Formula  Symmetry  Case  Method  Remark  Result
isolated slab with 8 metal-atom layers built from bulk P42/nmc Hf0.5Zr0.5O2 in the (112) orientation  -  Miller indices referred to a 3.6 × 3.6 × 5.2 Å cell, alternating Hf and Zr planes, under -3% biaxial strain, clean surfaces  r2SCAN on r2SCAN+rVV10 geometries  not checked against measurements; the film left that phase as it relaxed, and what it became depends on the search  surface excess energy per unit area, averaged over both sides and referenced to the equally strained crystal 1.496 J m⁻²; ΔE vs. unstrained bulk m-phase (P21/c) 587.0 meV per cation; absolute value of the vacuum-level discontinuity across the film 0.00 eV
reaction of PtCl2(CO)2 with Si2H6 to form Pt(SiH3)Cl(CO)2 and SiH3Cl in the gas phase  -  -  ωB97X-D3(BJ)  -  reaction entropy ΔSr (298 K, 1 bar) 10.3 J/(mol K); change in zero-point energy on reaction 2.1 kJ/mol
8-formula-unit anatase TiO2 supercell with 1 Sn substituted for Ti  -  fully relaxed, P-42m, axes of the ideal anatase cell, a ≤ b  DFT-LDA  the same calculation in r2SCAN+rVV10 missed its lab check  ω_soft (E ∥ a) 132 1/cm; soft-mode frequency along the b axis 132 1/cm; soft-mode frequency along the c axis 310 1/cm; soft-mode fraction of the ionic dielectric constant along a 0.14; soft-mode fraction of the ionic dielectric constant along b 0.14; fractional soft-mode contribution to ε_ion along c 0.35
the gas-phase dissociative ionization e⁻ + GaCpMe2 → GaCpMe + CH3⁺ + 2 e⁻  -  -  B2GP-PLYP-D3(BJ)//ωB97X-D3(BJ)  not checked against measurements  minimum energy thermochemically required for the reaction at 0 K 12.88 eV
diffusive transport of hydrogen in the bulk of rhodium  -  -  GGA-PBEsol  the same calculation in r2SCAN missed its lab check  energy difference between substitutional H and the most stable state of H there 1.60 eV; interstitial H energy relative to the most stable H site there 0.00 eV
reaction TaCp(NH)(CO)* → TaCpN(CO)* + H* on N-terminated ε-TaN(10-11)  -  -  optB88-vdW//rev-vdW-DF2  the same calculation in rev-vdW-DF2 missed its lab check  forward barrier Ea,fwd, referenced to the adsorbed reactant 1.24 eV
Ca and Zr co-doped wurtzite AlN (16.7% and 16.7% of cation sites, respectively)  -  (0001) film, equibiaxial strain +2%, one SQS realization, cell contents Al32Ca8Zr8N48  r²SCAN  not checked against measurements  ε⊥(0) relative to c at fixed strain 10.60; static dielectric tensor component ε33 at fixed strain 14.16
MgAg2Zn  Fm-3m  single-crystalline, (111) top surface, I ∥ [10-1], specularity parameter p = 0 at all surfaces  r2SCAN + a Boltzmann size-effect model  not checked against measurements; its bulk resistivity comes from a calculation that missed its lab check  thin-film resistivity at 295 K and 5 nm thickness 13.9 uOhm cm; thin-film resistivity at 295 K and 10 nm thickness 9.46 uOhm cm; thin-film resistivity at 295 K and 20 nm thickness 7.02 uOhm cm
the gas-phase reaction N2 → 2 N  -  -  ωB97M-V//PBE0-D3(BJ)  not checked against measurements; unsure, as CCSD(T) disagrees  reaction enthalpy at 298 K 952.4 kJ/mol
substitutional Cl on the Se site in freestanding InSe monolayer  -  -  HSE  depends on the cell's size; such values missed their lab check  charge-state transition level (0/-1) referenced to the VBM 1.95 eV; charge-state transition level (0/-1) under the CBM 0.32 eV; absolute (0/-1) transition level (vacuum level = 0) -4.49 eV
gas-phase dissociative electron attachment e⁻ + PtMe2(cod) → PtMe2⁻ + cod  -  cod: 1,5-cyclooctadiene  B2GP-PLYP-D3(BJ)//ωB97X-D3(BJ)  not checked against measurements  minimum energy thermochemically required for the reaction at 0 K 1.91 eV
gas-phase reaction Mo(iPr)F5 → MoF5 + iPr  -  -  a collision-limit estimate on ωB97M-V//PBE0-D3(BJ)  not checked against measurements  upper-bound log10 k(p→∞) at 200 °C, with k in s⁻¹ 9.5; upper-bound log10 k(p→∞) at 300 °C, with k in s⁻¹ 11.4; upper-bound log10 k(p→∞) at 400 °C, with k in s⁻¹ 12.6
amorphous Ni60Nb40 with one added W atom  -  atom relaxed after insertion at the largest voids, unweighted mean over sites  PBEsol on r2SCAN geometries  not checked against measurements; a learned potential made the glass  solution energy with respect to elemental bulk W 0.97 eV
glassy In2O3  -  O atom (bonded to 4 In at 2.10 to 2.61 Å), quenched structure 4, no defects  LAK on r2SCAN geometries  such values missed their lab check; a learned potential made the glass  ¹⁷O quadrupole coupling constant (C_Q) -3.28 MHz
an extra In atom in amorphous SiOCN with 11% H  -  charge +2, mean over cells' lowest sites  r²SCAN  the glass is a bond-switching model; charge or spin leaves the guest in some cells  Bader charge of In 1.12 e; total magnetic moment 1 μB
bare, unpassivated NiSi(010) (space group No. 62, Pnma setting, b shortest)  -  O atom (bonded to C, and to Si of the surface; accepting an H bond from O) of intact adsorbed hexafluoroacetylacetone (enol), θ = 0.89 nm⁻²  r2SCAN ΔSCF on r2SCAN+rVV10 geometries  not checked against measurements; the thin slab distorts; the surface is metastable, as it has a lower form  core-level O 1s binding-energy shift (relative to O bonded to C in gaseous Hhfac, after adding the adsorbate-free surface's work function) -1.85 eV; initial-state part of the O 1s shift (relative to O bonded to C in gaseous Hhfac, after adding the adsorbate-free surface's work function) 0.53 eV; final-state (screening) part of the O 1s shift (relative to O bonded to C in gaseous Hhfac, after adding the adsorbate-free surface's work function) -2.38 eV
initially clean MgO(100) with 5.7 adsorbed HCl molecules per nm²  -  surface unit cell of 1.41 nm²  r2SCAN+rVV10  a rebuilt layer, which a real surface needn't reach  mean Bader charge before the modification, lifted surface Mg bonded to 4 Cl of the added atoms 1.74 e; ⟨q_Bader⟩ after modification, lifted surface Mg bonded to 4 added Cl 1.73 e
2H-MoS2  -  point defect Mg_i, dopant-favourable growth limit, μ_Mg − μ_Mg(elemental) = -1.94 eV  r2SCAN+rVV10 with HSE06 band edges  a lower state may be missing; not checked against measurements  formation energy at the VBM for charge state +2 0.18 eV; formation energy at the VBM for charge state +1 1.35 eV; formation energy at the VBM for charge state 0 2.74 eV; defect formation energy at mid-gap 1.66 eV
wurtzite GaN doped with 25% Sc on the cation sites  -  zero external stress, random alloy modelled by one Ga36Sc12N48 SQS, no domain walls  GGA-PBEsol  the same calculation in r2SCAN+rVV10 missed its lab check  piezoelectric tensor component d33 9.2 pm/V; piezoelectric tensor component d31 -3.7 pm/V; piezoelectric tensor component d15 -3.5 pm/V; d33,f (clamped film, along c) 5.78 pm/V
an O vacancy near the interface of monoclinic HfO2(001) on amorphous SiO2  -  6.2 Å into the amorphous SiO2 from interface 2, at a site bonded to 2 Si, Fermi level at the VBM of monoclinic HfO2, against O2 molecules  HISS  one site in one model; not checked against measurements  formation energy for a defect charge of 0 5.94 eV
initially unpassivated GaAs(110) with chlorine adsorbed to an areal density of 11.8 atoms/nm²  -  surface unit cell of 1.35 nm²  r2SCAN+rVV10  a rebuilt layer, which a real surface needn't reach; from a provisional projection  ICOHP(Cl-Ga), mean for added Cl bonded to 1 Ga -6.90 eV; ⟨ICOBI⟩(Cl–Ga), added Cl, CN_Ga = 1 0.92
aqueous conversion of [Co(CH2N5)(OH)(H2O)3] (trigonal bipyramidal, quartet, ligand bound by 1 ring N) to [Co(CH2N5)(OH)(H2O)4] (octahedral, quartet, ligand bound by 1 ring N)  -  balanced by liquid water; ligand, in any protonation state: 5-aminotetrazolate  LC-ωPBE-D3(BJ)/SMD//B3LYP-D4 with no outer waters  not checked against measurements  ΔG°(25 °C) 12.6 kJ/mol
Ir  Fm-3m  freestanding 0.65-nm-diameter nanowire oriented along the [100] direction, 9 atoms per unit cell, T = 300 K, transport along the wire axis  r²SCAN  not checked against measurements; magnetic here, unlike the bulk, perhaps spuriously; functionals differ widely on its moments; its moments gain little, and may vanish with more k-points; a lower magnetic state may have been missed  Sharvin conductance 3.48 G₀; specific ballistic conductance Gb/A 0.808 ×10¹⁵ S/m²; per-area ballistic conductance ratio (G/A)/(G/A)_bulk 0.399; conductivity relative to bulk at the same constant relaxation time 0.200; percentage of ballistic conductance carried by majority-spin electrons 44 %
rearranged F-containing amorphous SiO2 after adsorption of 2.8 HF/nm²  -  surface unit cell of 1.45 nm²  r2SCAN+rVV10  a rebuilt layer, which a real surface needn't reach; one patch of a glass that a learned potential made  mean net atomic charge (Bader) before modification, surface O that gains 1 added H neighbors -1.68 e; mean net atomic charge (Bader) after modification, surface O with 1 added H neighbors -1.48 e; initial mean bond distance to back-bonded Si neighbours, intact bonds, for surface O that takes up 1 added H 1.619 Å; mean bond distance from surface O carrying 1 added H to its back-bonded Si neighbours, intact bonds, after modification 1.599 Å